{"compound": "rhombohedral In4GaP2Sb3", "space_group": "R3m", "system": "biaxial ε∥ = -2%, (0001) plane", "method": "r²SCAN", "a-axis lattice constant [Å]": 4.303, "lattice parameter c [Å]": 54.53, "theoretical density [g/cc]": 5.447, "mean NN distance [Å]": 2.607, "shortest center-to-vertex distance in the Sb coordination polyhedron [Å]": 2.645, "maximum first-shell bond length around antimony [Å]": 2.828}
{"compound": "orthorhombic gallium orthotantalate", "space_group": "Cmmm", "method": "HSE", "a-axis lattice constant [Å]": 6.471, "b lattice parameter [Å]": 6.694, "lattice parameter c [Å]": 3.024, "theoretical density [g/cc]": 7.979, "mean NN distance [Å]": 1.975, "shortest center-to-vertex distance in the O coordination polyhedron [Å]": 1.969}
{"compound": "monoclinic Zn5S2SeTe2", "space_group": "Cm", "system": "biaxial ε∥ = -1%, (001) plane", "method": "HSE", "a-axis lattice constant [Å]": 13.41, "b lattice parameter [Å]": 4.043, "lattice parameter c [Å]": 9.991, "theoretical density [g/cc]": 5.084, "mean NN distance [Å]": 2.418, "shortest center-to-vertex distance in the Zn coordination polyhedron [Å]": 2.333}
{"compound": "tetragonal mercury indium selenide", "space_group": "P-42m", "experiment": "HgIn2Se4 (I-4): density = 6.2 g/cm³", "method": "HSE", "a-axis lattice constant [Å]": 5.840, "lattice parameter c [Å]": 6.065, "theoretical density [g/cc]": 5.989, "mean NN distance [Å]": 2.619, "mean nearest-neighbour (NN) distance of selenium for a coordination number of 3 [Å]": 2.631}
{"compound": "monoclinic Zn3Al", "space_group": "C2/m", "system": "biaxial ε∥ = +1%, (010) plane", "method": "r²SCAN", "a-axis lattice constant [Å]": 8.863, "lattice parameter c [Å]": 4.760, "mean NN distance [Å]": 2.660, "shortest center-to-vertex distance in the Zn coordination polyhedron [Å]": 2.656}
{"compound": "trigonal In6N3PAs2", "space_group": "P31m", "method": "r²SCAN", "a-axis lattice constant [Å]": 6.713, "lattice parameter c [Å]": 6.491, "theoretical density [g/cc]": 5.977, "mean NN distance [Å]": 2.290}
{"compound": "Lu2Ti2O7", "space_group": "C2/m", "system": "-3% uniaxial strain along [001]", "experiment": "unstrained Lu2Ti2O7 (Fd-3m): density = 7290 kg/m³", "method": "HSE", "a-axis lattice constant [Å]": 6.661, "b lattice parameter [Å]": 9.369, "lattice parameter c [Å]": 5.059, "theoretical density [g/cc]": 5.977, "mean NN distance [Å]": 1.884, "shortest center-to-vertex distance in the Lu coordination polyhedron [Å]": 2.177}
{"compound": "trigonal Ba2SrO3", "space_group": "P-3m1", "method": "r²SCAN", "a-axis lattice constant [Å]": 3.824, "lattice parameter c [Å]": 9.422, "theoretical density [g/cc]": 5.710, "mean NN distance [Å]": 2.693}
{"compound": "tetragonal Ir2PtNiAl2", "space_group": "P4mm", "method": "r²SCAN", "a-axis lattice constant [Å]": 2.921, "lattice parameter c [Å]": 9.346, "theoretical density [g/cc]": 14.41, "mean NN distance [Å]": 2.513, "mean nearest-neighbour (NN) distance of nickel for a coordination number of 13 [Å]": 2.662}
{"compound": "2H-tin(IV) sulfide", "space_group": "P-3m1", "system": "under uniaxial strain of +2.4% in the [11-20] direction", "experiment": "unstrained SnS2 (CdI2 type, P-3m1): a = 3.646, c = 5.88 Å; unstrained SnS2 (hexagonal, P-3m1): density = 4.5 g/cm³", "method": "r²SCAN+D3(BJ)", "a-axis lattice constant [Å]": 3.664, "lattice parameter c [Å]": 5.901, "theoretical density [g/cc]": 4.360, "mean NN distance [Å]": 2.553, "shortest center-to-vertex distance in the S coordination polyhedron [Å]": 2.553, "maximum first-shell bond length around sulfur [Å]": 2.591}
{"compound": "tetragonal zinc orthogermanate", "space_group": "I-42m", "experiment": "Zn2GeO4 (hexagonal, R-3): density = 4.82 g/cm³", "method": "r²SCAN", "a-axis lattice constant [Å]": 4.744, "lattice parameter c [Å]": 8.137, "theoretical density [g/cc]": 4.850, "mean NN distance [Å]": 1.817}
{"compound": "Pt2Cu2AsPS4", "space_group": "Cm", "method": "r²SCAN", "a-axis lattice constant [Å]": 15.76, "b lattice parameter [Å]": 3.726, "lattice parameter c [Å]": 5.805, "theoretical density [g/cc]": 7.321, "mean NN distance [Å]": 2.251, "conventional-cell β [°]": 90.38}